DFT results

SrCrF5 [C2/c] by r2SCAN+U → bulk modulus 69 GPa
MgIn3AsSe4 [R3m] by r2SCAN+rVV10 → bulk modulus 27 GPa
LiAg2Ge [Fm-3m] by r2SCAN meta-GGA → bulk modulus 76 GPa
SrPbLuTaO6 [P21] by r2SCAN meta-GGA → bulk modulus 125 GPa
Pd3CuH4 [Pbam] by r2SCAN meta-GGA → bulk modulus 84 GPa
RaPbSi [Pmn2_1] by r2SCAN meta-GGA → bulk modulus 25 GPa
Ca6Mg(CO3)7 [R-3] by r2SCAN meta-GGA → bulk modulus 83 GPa
(Se6)(Te3Se3) [R3] by r2SCAN+rVV10 → bulk modulus 16 GPa
Li2PtGe2 [R-3m] by DFT (PBEsol) → bulk modulus 91 GPa
LiCa3Ni8O16 [P1] by r2SCAN meta-GGA → bulk modulus 175 GPa
AgInTeSe [I212121] by r2SCAN+rVV10 → bulk modulus 48 GPa
Cu2GaAlSe4 [Pc] by r2SCAN meta-GGA → bulk modulus 70 GPa
In4Te7Se3 [Pm] by r2SCAN+rVV10 → bulk modulus 23 GPa
Mg2Mo3O8 [P6_3mc] by r2SCAN+U → bulk modulus 179 GPa
LN-type ZnSnO3 by r2SCAN meta-GGA → bulk modulus 195 GPa
Tl3Au5S4 [R-3m] by r2SCAN meta-GGA → bulk modulus 33 GPa